DFT results

| crystal | symmetry | case | theory | result |
|---|---|---|---|---|
| AlGa3Ni2La2 | Amm2 | biaxial ε∥ = +1.5%, (010) plane | r2SCAN+rVV10 | DOS within ~0.2 eV of EF 0.632 states/eV per atom; strain energy Es 5.002 meV atom⁻¹; average in-plane normal stress (+ tensile, − compressive) 2.753 GPa |
| WLiO2 | R-3m | - | AM05 | DOS within ~0.2 eV of EF 0.216 states/eV per atom; average Fermi velocity 7.396 10⁵ m/s |
| Si2CGe | R3m | -1% biaxial strain in the (0001) plane | DFT-PBE | DOS within ~0.2 eV of EF 0.219 states/eV per atom; average in-plane normal stress (+ tensile, − compressive) -0.781 GPa |
| MoNbTa2P4 | Pm | - | DFT-r2SCAN | DOS within ~0.2 eV of EF 0.300 states/eV per atom |